Simulation summary

crystal	system	theory	remark	binding energy of the Co 2p3/2 photoemission line (zero at the Fermi level, calibrated using one measured line) [eV]
clean Co(0001)	surface Co atom (bonded to H and 9 Co; level with the adsorbate-free surface's top heavy atom; one of 2 alike) beside the adsorbed product of the step OMe* → H2C=O* + H* (earlier: OMe is adsorbed alone), adsorption density 1.19 nm⁻²	r²SCAN ΔSCF on r²SCAN+rVV10 geometries	its calibration, in a metal, may not carry over; the product may have lower forms; about the mean of a spin-split line	778.33